{"formula": "rock-salt TiN", "sg": "Fm-3m", "case": "interstitial C, in the lowest form on its migration path", "xc": "DFT-r2SCAN", "remark": "not checked against measurements", "relaxation volume [Å^3]": 11.3}
{"formula": "beta-Si₃N₄", "sg": "P6₃/m, #176", "case": "O–P defect pair (O_N–P_Si), charge -2, on the N site with 3 Si at 1.73 Å, atom: P with 2 N at 1.79 to 1.80 Å and 1 Si at 2.22 Å, part of the defect", "xc": "DFT-r2SCAN", "ground-state q_Bader(P) [e]": 0.62}
{"formula": "AlI₃(a) → AlI₂(a) + I(a) on IrAl(110)-Al/Ir", "xc": "r²SCAN+rVV10//rev-vdW-DF2", "remark": "the same calculation in rev-vdW-DF2 missed its lab check; it probably has a faster way to split", "energy barrier for the surface reaction from the adsorbed initial state [eV]": 0.01, "transition-state energy referenced to the vapour-phase reactant [eV]": -3.59}
{"formula": "ZrPtGe (zirconium platinum germanide)", "sg": "Pnma, #62", "case": "r2SCAN-optimized geometry with lattice parameters b < a < c", "xc": "DFT-r2SCAN", "remark": "its Fermi surface is small, so slight doping could change this greatly", "G/A (ballistic) across (001) [×10¹⁵ S/m²]": 0.0393, "G/A (ballistic) across (100) [×10¹⁵ S/m²]": 0.0356, "G/A (ballistic) across (010) [×10¹⁵ S/m²]": 0.0511, "G/A (ballistic) across (110) [×10¹⁵ S/m²]": 0.0485, "G/A (ballistic) across (101) [×10¹⁵ S/m²]": 0.0385, "G/A (ballistic) across (011) [×10¹⁵ S/m²]": 0.0489}
{"formula": "reaction OsO₂F₂(g) + e⁻ → OsOF₂⁻(g) + O(g)", "xc": "PBE0-D3(BJ)//ωB97X-D3(BJ)", "remark": "not checked against measurements", "0 K thermochemical threshold energy [eV]": 2.37}
{"formula": "4H-SiC", "case": "interstitial As (Asᵢ)", "xc": "DFT-r2SCAN", "remark": "the guest may have taken a host atom's site; this charge state isn't settled", "Q_Bader(As), q = +5 [e]": 1.49, "Q_Bader(As), q = +2 [e]": -1.82, "Q_Bader(As), q = +1 [e]": -1.60, "Q_Bader(As), q = 0 [e]": -1.97, "Q_Bader(As), q = -1 [e]": -2.01}
{"formula": "SiPh(OMe)3 adsorbed on amorphous SiO2 with 2.1 OSiMe3 and 2.1 OH per nm²", "case": "coverage 0.69 per nm², intact", "xc": "r²SCAN+rVV10", "remark": "distant slab atoms move, so it may depend on the cell's size; one small patch, and a learned potential made the glass; the surface is metastable, as it has a lower form", "surface preparation energy (distortion to the adsorption geometry) [eV]": 0.31, "adsorbate contribution to the deformation energy [eV]": 0.10, "E_int between the deformed adsorbate and surface [eV]": -1.34, "non-local van der Waals contribution to the adsorption energy [eV]": -0.80}
{"formula": "AlF on Ru(0001)", "case": "slab area 1.02 × 10⁻¹⁴ cm² per cell", "xc": "harmonic free energies on rev-vdW-DF2", "remark": "not checked against measurements; rough, and ignores reactions", "equilibrium surface coverage at 300 °C under 10 Pa of AlF [per nm²]": 13.8, "equilibrium surface coverage at 400 °C under 10 Pa of AlF [per nm²]": 11.8}